LDA on r2SCAN+rVV10 geometries predicts that a free-standing (010) film of 6 cation layers cut from monoclinic (P21/c) ZrO2 (2×1 cell, bare) (remark: not checked against measurements) has a specific surface energy (mean of both faces) of 1.58 J m⁻², an E_rel (reference: bulk monoclinic P21/c) of 440.7 meV per cation and an absolute electrostatic potential energy difference between the vacuum regions on either side of the slab of 0.00 eV.

LDA on r2SCAN+rVV10 geometries gives an m-HfO2 (100) slab in vacuum (P21/c, 6 cation layers) (with 1 H2O taken up on each face per 27 Å² cell) (remark: the same calculation in r2SCAN+rVV10 missed its lab check) a specific surface energy (mean of both faces, relative to the crystal and free H2O at 0 K) of 0.70 J m⁻² and an integral adsorption energy per H2O, starting from the uncovered film (negative for exothermic uptake) of -2.262 eV.

HSE06 on r2SCAN+rVV10 geometries gives a freestanding Hf0.5Zr0.5O2 membrane with (001) faces and 4 cation layers, derived from the tetragonal P42/nmc polymorph (indexed on a 3.6 × 3.6 × 5.2 Å cell, Hf and Zr in alternate planes, bare) (remark: not checked against measurements; it may have no barrier to the lower form; only metastable) a specific surface energy (mean of both faces) of 1.28 J m⁻², an E_rel (reference: bulk monoclinic P21/c) of 637.2 meV per cation and an absolute electrostatic potential energy difference between the vacuum regions on either side of the slab of 0.00 eV.